Calculated properties

Si$_{44}$N$_{62}$H$_{26}$ supercell representing amorphous SiN:H with 20 at% H, reaction Si-H + HBr → Si-Br + H2 of one molecule with one Si-H bond, at one 1.48 Å bond picked for a low transition state, with the attacked Si bonded to H at 1.48, N at 1.74, N at 1.75 and N at 1.78 Å, and the leaving H to 1 Si by rev-vdW-DF2 on r²SCAN+rVV10 geometries (remark: not checked against measurements; the glass is a bond-switching model) => E(pre-reaction complex) − E(empty glass) − E(free molecule) -0.74 eV
(0001) surface of β-Si$_3$N$_4$ with NH$_2$ and NH coverages of 6.0 and 6.0 nm⁻², surface N atom (bonded to 2 Si, and to Al of the adsorbate; 1.4 Å below the adsorbate-free surface's top heavy atom) beside the adsorbed product of the step N-AlMe(OiPr)* + NH3 → N-Al(NH2)(OiPr)* + CH4 (earlier: AlMe2(OiPr) monomer binds at N-H and loses Me as CH4), coverage 0.67 per nm² by PBEsol ΔSCF on r²SCAN+rVV10 geometries (remark: its lab check passed, but had no case like this; the product may have lower forms) => N 1s XPS peak position on a binding-energy scale zeroed at the adsorbate-free surface's vacuum level and calibrated with one measured line 400.12 eV, N 1s core-level shift with respect to the substrate line -0.43 eV